First-principles data

Compound & System & Functional & Remark & Result \\
\hline
interface between Sc3RuC4 and AlN(0001) & - & r2SCAN with HSE06 band edges & this method failed its lab check & φBn 2.54 eV; φBp 3.07 eV \\
GaAs(110) covered by PtSe2(0001) & - & r2SCAN+rVV10 with HSE06 band edges & this method failed a lab check: a barrier's change between two metals on one substrate & φBn 0.84 eV; φBp 0.47 eV \\
interface between Mo and N-terminated diamond(111) & - & r2SCAN with HSE06 band edges & this method failed its lab check & φBn 3.17 eV; φBp 2.13 eV \\
Ta2O5(100) covered by CuSe2(010) & - & r2SCAN+rVV10 with HSE06 band edges & this method failed a lab check: a barrier's change between two metals on one substrate & φBn 1.40 eV; φBp 3.29 eV \\
P4/mmm BaNb7O9(001) on Amm2 BaTiO3(100) & - & r2SCAN+rVV10 with HSE06 band edges & this method failed a lab check: a barrier's change between two metals on one substrate & φBn 0.39 eV; φBp 3.13 eV \\
Be on β-Ga2O3(001) & - & r2SCAN with HSE06 band edges & this method failed its lab check & φBn -0.32 eV; φBp 4.50 eV \\
monolayer InSe supported on Bi(01-12) & - & r2SCAN+rVV10 with HSE06 band edges & this method failed a lab check: a barrier's change between two contacts, against spectra & φBn 0.162 eV; φBp 2.25 eV \\
monolayer WSe2 on Tl(0001) & - & r2SCAN+rVV10 with HSE06 band edges & this method failed a lab check: a barrier's change between two contacts, against spectra & φBn 0.397 eV; φBp 1.352 eV \\
interface between Ti3AlC2 and AlGaAs2(001) & - & r2SCAN with HSE06 band edges & this method failed its lab check & φBn 0.72 eV; φBp 1.02 eV \\
Si2N2O(110) covered by Pt3Si(110) & - & r2SCAN+rVV10 with HSE06 band edges & this method failed a lab check: a barrier's change between two metals on one substrate & φBn 4.59 eV; φBp 2.06 eV \\
Fm-3m InTe(110) on R-3m RbHoO2(10-14) & - & r2SCAN+rVV10 with HSE06 band edges & this method failed a lab check: a barrier's change between two metals on one substrate; 4f levels left out & φBn 2.96 eV; φBp 2.10 eV \\
interface between Nb2AlC and GaAs(110) & - & r2SCAN with HSE06 band edges & this method failed its lab check & φBn 0.28 eV; φBp 0.94 eV \\
monolayer WSe2 supported on Ru(0001) & - & r2SCAN+rVV10 with HSE06 band edges & this method failed a lab check: a barrier's change between two contacts, against spectra & φBn 0.83 eV; φBp 0.92 eV \\
ScSi on Si(111), with segregated Te & - & r2SCAN with HSE06 band edges & this method failed its lab check & φBn 0.47 eV; φBp 0.65 eV \\
Cs2S3(110) covered by ZrN(100) & - & r2SCAN+rVV10 with HSE06 band edges & this method failed a lab check: a barrier's change between two metals on one substrate & φBn 0.37 eV; φBp 2.05 eV \\
interface between ZrMo2 and diamond(111) & - & r2SCAN with HSE06 band edges & this method failed its lab check & φBn 4.18 eV; φBp 1.12 eV \\
interface between Ag3Sb and 3C-SiC(001) & - & r2SCAN with HSE06 band edges & this method failed its lab check & φBn 0.09 eV; φBp 2.13 eV \\
Pd2Ga on InP(001) & - & r2SCAN with HSE06 band edges & this method failed its lab check & φBn 0.44 eV; φBp 0.90 eV \\
interface between TaSn2 and AlN(10-10) & - & r2SCAN with HSE06 band edges & this method failed its lab check & φBn 2.49 eV; φBp 3.12 eV \\
Cs2P3(001) covered by tetragonal MoO2(001) & - & r2SCAN+rVV10 with HSE06 band edges & this method failed a lab check: a barrier's change between two metals on one substrate & φBn 1.32 eV; φBp 0.07 eV \\
P4/mmm TiAlN2(001) [rock salt (100)] on F-43m YNiSb(100) & - & r2SCAN+rVV10 with HSE06 band edges & this method failed a lab check: a barrier's change between two metals on one substrate & φBn 0.12 eV; φBp 0.28 eV \\
interface between VPd2 and c-BN(001) & - & r2SCAN with HSE06 band edges & this method failed its lab check & φBn 3.24 eV; φBp 2.54 eV \\
interface between ZrNi3 and Ge(110) & - & r2SCAN with HSE06 band edges & this method failed its lab check & φBn 0.49 eV; φBp 0.17 eV \\
SrBi2O4(100) covered by ThN(100) & - & r2SCAN+rVV10 with HSE06 band edges & this method failed a lab check: a barrier's change between two metals on one substrate & φBn 0.08 eV; φBp 3.45 eV \\
interface between ZrOs and c-BN(110) & - & r2SCAN with HSE06 band edges & this method failed its lab check & φBn 2.65 eV; φBp 3.14 eV \\
(110)-oriented PtSi contact on (111)-oriented silicon, with tellurium substituted for silicon at the interface & 1.3×10¹⁴ per cm² & r²SCAN & an idealized interface; this method failed its lab check & electron SBH 0.33 eV; hole barrier height 0.44 eV \\
rhombohedral GeTe(11-20) covered by Re(0001) & - & r2SCAN+rVV10 with HSE06 band edges & this method failed a lab check: a barrier's change between two metals on one substrate & φBn 0.38 eV \\
interface between Nb3Sn and AlGaN2(0001) & - & r2SCAN with HSE06 band edges & this method failed its lab check & φBn 1.26 eV; φBp 2.93 eV \\
interface between ScNiSi and Ge(001) & - & r2SCAN with HSE06 band edges & this method failed its lab check & φBn 0.45 eV; φBp 0.20 eV \\
BaMg2P2(0001) covered by NiTe2(0001) & - & r2SCAN+rVV10 with HSE06 band edges & this method failed a lab check: a barrier's change between two metals on one substrate & φBn 1.08 eV; φBp 0.67 eV \\
hexagonal MoS2(0001) covered by PtGe2(110) & - & r2SCAN+rVV10 with HSE06 band edges & this method failed a lab check: a barrier's change between two metals on one substrate & φBn 0.49 eV; φBp 0.96 eV \\
Fm-3m PaN(111) on Pn-3m SiC2N4(111) & - & r2SCAN+rVV10 with HSE06 band edges & this method failed a lab check: a barrier's change between two metals on one substrate & φBn 1.94 eV; φBp 3.62 eV \\